Simulation summary

Task: estimate the r²SCAN result for SrLaMgRuO6 in Pc (at 600 K).
Answer: third- to second-order force ratio F<sub>3</sub>/F<sub>2</sub> in percent at classical thermal displacements 20, four-phonon share of heat-carrying phonon scattering in per cent 14 and coherences' conductivity κ<sub>C</sub> as a percentage of total lattice thermal conductivity 32

Task: estimate the r²SCAN result for CaB2S4 in Cccm (at 300 K).
Answer: v<sub>median</sub> of heat carriers along the axis of smallest κ 2.4 km/s and median lifetime of phonons carrying heat along the worst-conducting direction 8.5 ps